Computed values

1. 4H-SiC (P63mc), Fe migration by the interstitial mechanism, path: the lowest for long-range travel within one plane, charge +2: GGA-PBEsol (remark: a change of spin could lower the barrier; a rival form or path lies close; not checked against measurements) migration volume (positive if pressure raises the barrier) 9.4 Å³